First-principles data

* InScCa2O5 [No. 36]: DFT (r2SCAN) (remark: has imaginary modes; without LO-TO splitting) ω_max(Γ) 668 cm⁻¹
* CoAsO4 [C2/m]: r2SCAN+U+rVV10 (remark: without LO-TO splitting) ω_max(Γ) 693 cm⁻¹
* CaSrAs2O7 [No. 2]: DFT (r2SCAN) (remark: without LO-TO splitting) ω_max(Γ) 907 cm⁻¹
* YCuSe2 [C2/m]: DFT (r2SCAN) (remark: without LO-TO splitting) ω_max(Γ) 209 cm⁻¹
* NiTb2BaO5 [No. 71]: r2SCAN+U (remark: without LO-TO splitting) ω_max(Γ) 765 cm⁻¹
* KHgC2N2I [No. 63]: r2SCAN+rVV10 (remark: without LO-TO splitting) ω_max(Γ) 2240 cm⁻¹
* KMoO2(PO4) [Fddd]: DFT (r2SCAN) (remark: has imaginary modes; without LO-TO splitting) ω_max(Γ) 1165 cm⁻¹
* ScAgSeS [No. 8]: DFT (r2SCAN) (remark: without LO-TO splitting) ω_max(Γ) 304 cm⁻¹
* InCd2AgS4 [No. 121]: r2SCAN+rVV10 (remark: without LO-TO splitting) ω_max(Γ) 318 cm⁻¹
* Cu2CaF12 [No. 115]: r2SCAN+rVV10 (remark: has imaginary modes; without LO-TO splitting) ω_max(Γ) 674 cm⁻¹
* ammonium aluminum carbonate hydroxide [No. 62]: r2SCAN+rVV10 (remark: without LO-TO splitting) ω_max(Γ) 3589 cm⁻¹
* LaInO [P4/nmm]: DFT (r2SCAN) (remark: without LO-TO splitting) ω_max(Γ) 424 cm⁻¹